Within GGA-PBEsol, zinc-blende ZnO (ε_[111] = +1.5%, uniaxial) is found to have a total energy per atom referenced to zero strain of 1.319 meV per atom and a σ_uniaxial (tensile > 0) of 2.541 GPa.
KLiTa2O6 (C2) (+2% biaxial strain in the (010) plane) was studied in GGA-PBEsol, where its total energy per atom referenced to zero strain equals 4.207 meV per atom and its average in-plane normal stress (+ tensile, − compressive) equals 2.593 GPa.